First-principles data

tetragonal W3Cr2 intermetallic (space group P4/mmm) | DFT (r2SCAN) | plasma energy: 4.91 eV | r.m.s. Fermi speed: 5.53 ×10⁵ m/s | resistivity–mean free path product (ρλ): 12.1 ×10⁻¹⁶ Ω m² | min. plasma freq.: 4.51 eV | largest intraband plasma frequency: 5.10 eV | resistivity–mean free path product along the best axis: 11.3 ×10⁻¹⁶ Ω m²